Computed values

| Compound | Space group | System | Functional | Remark | Result |
|---|---|---|---|---|---|
| low-density non-crystalline InGaZnO4 (mass density 4.75 g/cm³) | - | O atom (bonded to 1 In and 2 Zn; 3.57 Å from the defect) at an O vacancy holding one H (charge -1; as H on metal; the missing O was bonded to 1 In, 1 Ga and 1 Zn; nearest metals In at 2.0 Å, Zn at 2.0 Å, Ga at 2.0 Å, Ga at 3.0 Å and Zn at 3.7 Å) | HSE06 on r2SCAN geometries | such values missed their lab check; a learned potential made the glass; it may ionize in a larger cell; metals trap two of the electrons, and in HSE06 such forms are almost never as stable as charge +1 | ¹⁷O NMR quadrupolar coupling parameter C_Q 5.84 MHz |
| dissociative electron attachment to gas-phase Al(NCO)3 producing Al(NCO)2⁻ and NCO | - | - | B2GP-PLYP-D3(BJ)//ωB97X-D3(BJ) | not checked against measurements | thermochemical threshold at 0 K 3.10 eV |
| gaseous TiF4(NH3) | - | name: amminetetrafluorotitanium | ωB97M-V without VV10//ωB97X-D3(BJ) | - | electric dipole moment 5.25 D |
| H atom transfer from adsorbed CHCC to the Al-terminated θ-CuAl2(001) surface, leaving CCC* | - | - | harmonic transition-state theory on optB88-vdW//rev-vdW-DF2 | the same calculation in rev-vdW-DF2 missed its lab check on barriers; the surface itself rearranges | log10 of the forward rate constant in s⁻¹ at 200 °C -6.7; log10 of the forward rate constant in s⁻¹ at 300 °C -3.2; log10 of the forward rate constant in s⁻¹ at 400 °C -0.7; log10 of the reverse rate coefficient in s⁻¹ per surface site at 300 °C, for unit coverages of the reacting species 3.2 |
| TiI4 adsorbed on Si-terminated C54-TiSi2(111) | - | - | optB88-vdW//rev-vdW-DF2 | the same calculation in rev-vdW-DF2 missed its lab check; some starts fell apart, so it may be short-lived | adsorption energy ΔE_ads (exothermic negative) -1.44 eV; formation energy, ΔE_form, using solid Ti, HI gas and H2 gas as references -6.18 eV |
| B-Ta2O5 | - | Cu(Ta) | DD-RSH-CAM | - | nearest-neighbor Cu-O distance (charge state +4) 1.89 Å; off-centre displacement of the Cu atom at charge +4 0.45 Å; nearest-neighbor Cu-O distance (charge state +3) 1.89 Å; off-centre displacement of the Cu atom at charge +3 0.46 Å; nearest-neighbor Cu-O distance (charge state +2) 1.90 Å; off-centre displacement of the Cu atom at charge +2 0.52 Å |
| bare Ir(111) | - | N atom (bonded to N and C, and to Ir of the surface) of intact adsorbed benzotriazole, coverage 0.98 per nm² | RPBE ΔSCF on r2SCAN+rVV10 geometries | its lab check passed, but had no case like this | N 1s core-level binding energy relative to EF (calibrated against one experimental peak) 398.72 eV |
| amorphous In-Ga-Zn oxide (In:Ga:Zn = 1:1:4) | - | O atom (neighbours Zn at 1.92 Å (which has 4 O), Ga at 1.96 Å (5 O), Zn at 1.96 Å (5 O), Zn at 2.24 Å (5 O)), defect-free, quenched sample 1, 1 eV broadening, energy scale calibrated to ZnO's measured peak | r2SCAN with half a core hole | not checked against measurements; a learned potential made the glass | maximum cross-section σ_max of the 1st of 3 O K-edge absorption peaks 1.20 Mb; maximum cross-section σ_max of O K-edge absorption peak 2 of 3 1.10 Mb; O K-edge XAS peak height (absolute cross section, 3rd of 3 peaks) 0.52 Mb |
| gas-phase reaction Ru(C2H5)Cp(CO) + B(OH)(OSiH3)2 → RuH(OB(OSiH3)2)(C2H5)Cp(CO) | - | second reactant: a molecular model of boron's hydroxyl; surface modeled: silica | ωB97M-V//ωB97X-D3(BJ) | not checked against measurements | activation enthalpy at 298 K relative to the separated reactants on the singlet surface 82.3 kJ/mol |
| an adlayer of CH3 on Sc/Si-terminated ScSi(010) (axes c < a < b) | - | 1.16 nm² cell | RPBE//rev-vdW-DF2 | not checked against measurements; the surface itself rearranges | mean adsorption energy per adsorbate at 10.3 per nm² (negative values mean binding) -1.06 eV; mean adsorption energy per adsorbate at 11.2 per nm² (negative values mean binding) -0.88 eV |
| (0001)-oriented α-Al2O3 with its surface hydroxylated to 15.3 bridging OH per nm² | - | F atom (bonded to P) of intact adsorbed PF5, adsorbate coverage of 0.73 per nm² | PBEsol ΔSCF on r2SCAN+rVV10 geometries | its lab check passed, but had no case like this; at best metastable, as a reacted form is lower; a bond of the surface opens | F 1s XPS binding energy referred to the vacuum level of the surface before adsorption and calibrated to a single measured peak 690.85 eV |
| Si vacancy defect near the (001) Si/HfO2 interface | - | 4-fold Si-coordinated site in Si, 3.1 Å away from interface 1, where the upper Si(001) face meets HfO2 | DFT-HSE06 | one site in one model; includes a wider rearrangement of the stack; the carrier is trapped on other atoms nearby; this method missed its lab check | trap energy ET − EV for the +1/0 transition, referenced to the Si valence band 0.77 eV; E_CBM(Si) − ε(+1/0) 0.35 eV; thermodynamic transition level ε(+1/0) relative to the valence band maximum of amorphous HfO2 2.98 eV; Ec − E(+1/0), amorphous HfO2 2.57 eV |
| Si(100) (2×1) reconstructed surface with every dimer atom capped by one H | - | reaction MoCp2H2 → MoH(C5H5)2* + H* (opening one of the surface's Si-Si bonds; MoCp2H2 = bis(cyclopentadienyl)dihydridomolybdenum), surface cell area 1.18 nm² | HSE06-D3(BJ)//r2SCAN+rVV10 | not checked against measurements | ΔE_rxn (separated reactants → adsorbed products) -0.71 eV |
| Al2Pt | Fm-3m, No. 225 | V(Pt) | RPBE | the same calculation in r2SCAN missed its lab check on diffusion in compounds; a lower path may exist | diffusion barrier 2.58 eV; Ea of diffusion including the defect formation energy, stoichiometric compound at 300 °C 4.20 eV |
| ZrHfO4 | Pc, No. 7 | Cu(Hf), chemically ordered alloy, most stable configuration at every charge state | DFT-r2SCAN | the supercell may bias an open shell's anisotropy; not checked against measurements | lowest diagonal component of the elastic dipole tensor in its principal axes, for charge state -1 and a Fermi level at the valence band edge (positive if it swells the crystal) -4.4 eV; P2 (principal elastic dipole components ordered P1 ≤ P2 ≤ P3, positive = expansive), q = -1, EF = E_VBM -2.6 eV; largest eigenvalue of the defect force-dipole tensor at charge -1, with the Fermi level at the valence band edge (positive when the defect expands the lattice) 3.2 eV |
| Si–C bond cleavage in the SiC or SiCO cluster model Si(CH2SiH3)F2-CH2SiH3 by OH⁻ in aqueous solution | - | 3 additional explicit H₂O, etchant at 1 mol L⁻¹, associative reaction path | ωB97M-V/SMD//B3LYP-D4 | this method missed its lab check | gas-phase electronic contribution to the activation free energy at 25 °C 128.7 kJ/mol; continuum solvation contribution to ΔG‡ at 25 °C 4.5 kJ/mol; ΔZPE term of the free-energy barrier ΔG‡ at 25 °C -10.6 kJ/mol; finite-temperature enthalpy correction to the Gibbs free energy barrier (without ZPVE) at 25 °C 0.3 kJ/mol; activation entropy term −TΔS‡ at 25 °C -1.7 kJ/mol |